Task: estimate the r²SCAN result for a (331)-oriented C15 Al2Ca surface (space group Fd-3m).
Answer: work function 3.21 eV

Task: estimate the the study of a defect in HSE06 (in r2SCAN's lattice) result for a substitutional vanadium impurity at the Al site in luzonite Ga0.75Al0.25As.
Answer: EA − E_VBM of the defect (HSE06) 1.32 eV and distance of the deepest charge transition level from the closer band edge, calculated with HSE06 0.34 eV

Task: estimate the r²SCAN result for Nb2SiC (space group P63/mmc).
Answer: incompressibility 217 GPa

Task: estimate the r²SCAN result for SnIn2O5 (space group Cmcm).
Answer: incompressibility 161 GPa

Task: estimate the QSGW with the vertex result for CaCd2Se2S (space group Cmc21).
Answer: QP energy gap at the vertex-corrected QSGW level 3.33 eV and minimum direct band gap from QSGW with vertex corrections 3.33 eV

Task: estimate the r²SCAN result for Sn3La6N2 (space group I4/mmm).
Answer: formation energy -1.16 eV/atom

Task: estimate the r²SCAN result for In2CuNa2 (space group R-3m).
Answer: G 18 GPa and Young's modulus (Y) 45 GPa

Task: estimate the band alignment in G0W0 (on r2SCAN's bands) result for a (110)-oriented chalcopyrite BeSiAs2 surface.
Answer: ionization energy (G0W0) 6.10 eV and EA (G0W0, most stable surface) 4.19 eV

Q: What does HISS give for CaV4O9 (space group P4/n)?
A: The computed bandgap energy Eg from HISS is 5.33 eV and the computed excess of the smallest direct bandgap over the fundamental bandgap at the HISS level is 0.00 eV.

Task: estimate the r2SCAN+U, scaled to measurement result for magnesium nitride chloride (space group R-3m).
Answer: Eem(Mn²⁺) from r²SCAN+U 1.94 eV

Task: estimate the DD-r2SCANH with spin-orbit coupling result for Rb4SCl2 (space group I41/amd).
Answer: computed bandgap 4.73 eV

Q: What does r²SCAN give for Ta3C (space group C2/m)?
A: The formation energy is -0.44 eV/atom.

Task: estimate the r²SCAN result for IrFeEr (space group Imma).
Answer: formation energy -0.67 eV/atom

Task: estimate the r²SCAN result for Zn13Ni2 (space group P-1).
Answer: formation energy -0.08 eV/atom

Q: What does the study of a defect (r2SCAN, against HSE06's band edges) give for As at an interstitial site in Al7BN8 (space group Cm)?
A: The formation energy of the defect with the Fermi level at mid-gap, under growth conditions that favour it is 5.91 eV and the midgap interstitial formation energy E_form relative to the elemental phase is 5.91 eV.

Q: What does HSE give for Cu2GeSe2S (space group Cc)?
A: The computed Eg^dir is 0.72 eV and the computed E_gap with SO coupling is 0.70 eV.

Task: estimate the band alignment in G0W0 (on r2SCAN's bands) result for the (010) surface of BiNbO4 (space group Pnna) (remark: about 0.6 eV more on a face of like energy).
Answer: limiting band-offset barrier for carriers from GaAs (G₀W₀) 0.46 eV

Q: What does r2SCAN+rVV10 give for the (11-1) surface of PtICl (space group P-1)?
A: The surface formation energy is 0.17 J m⁻².

Q: What does RPBE give for a (10-10)-oriented Pt5Ca surface (space group P6/mmm)?
A: The hydrogen adsorption energy calculated with the RPBE functional is -0.67 eV, the RPBE adsorption energy of CH3 is 0.25 eV and the ΔE_H* − ΔE_CH3* from RPBE is -0.92 eV.

Task: estimate the r2SCAN+rVV10 result for Ta7S12 (space group P-31m).
Answer: formation energy -1.25 eV/atom

Q: What does r²SCAN give for InGd3Si (space group Cmmm)?
A: The cell volume per atom is 27.0 Å³ per atom.

Task: estimate the HSE result for V3Mn2O8 (space group C2/m).
Answer: largest atom-resolved magnetic moment 4.17 μB, magnetisation μ0M 0.00 T and E(lowest non-FM order) − E(FM) -8 meV per magnetic atom

Q: What does GGA-PBEsol give for Ce4AsS3 (space group I4/mmm) (remark: the magnetic order is undecided)?
A: The net magnetization is 0.00 μ_B/atom.

Q: What does r²SCAN give for a (211)-oriented Cr2TeO6 surface (space group P42/mnm)?
A: The surface formation energy is 1.43 J m⁻².